Q: What does rev-vdW-DF2 give for the band of the Hf-O stretch of OH bonded to Hf (mixed with the bend of OH bonded to Hf; the 2nd highest in wavenumber of 3 such; one mode per cell) at the reacting site before the step Hf-O-H* + HfCl4 → Hf-O-HfCl3* + HCl (earlier: HfCl4 binds at O-H and loses Cl as HCl, then H2O replaces the grafted group's Cl with OH, releasing HCl (three times)) on (101)-oriented alpha-cristobalite SiO₂ with 4.9 Q3 Si-OH surface sites per nm² (lateral cell size 1.6 nm²) (remark: not checked against measurements; less sure, as it couples to atoms that were held)?
A: The infrared intensity (per cell, field normal to the surface) is 1.0 km/mol.

Task: estimate the HSE06 on r²SCAN geometries result for B-doped Si₃Ge (P-4m2, 1.5×10²¹ cm⁻³, 12.5% of Ge sites substituted) (long-range-ordered alloy, regularly spaced neutral dopants, constrained to the pristine r2SCAN cell, no SO coupling) (remark: not checked against measurements).
Answer: energy of the conduction valley at 0.33 of the way from Γ to Z relative to the band edge (undoped host) 0.180 eV and change on doping in the energy of the conduction valley at 0.33 of the way from Γ to Z relative to the band edge -0.025 eV